Calculated properties

1. uncovered (111) face of iridium, surface Ir atom (bonded to H and 9 Ir; level with the adsorbate-free surface's top heavy atom; one of 2 alike) beside reacted SiH(NMe2)3 (split into C6H18N3Si (on Ir) and H (on Ir)), coverage 0.98 per nm²: PBEsol ΔSCF on r2SCAN+rVV10 geometries (remark: its lab check passed, but had no case like this; other products may be lower) core-level Ir 4f7/2 binding energy (from the Fermi level, calibrated to one measured line) 60.35 eV, core-level Ir 4f7/2 binding-energy shift (relative to the substrate's own line) -0.46 eV